{"compound": "amorphous SiO₂ with one added Cd atom", "system": "net charge +1, mean of per-cell minimum-energy sites", "method": "r2SCAN", "remark": "this method missed its lab check; a learned potential made the glass", "nearest-neighbour distance from Cd [Å]": 2.53}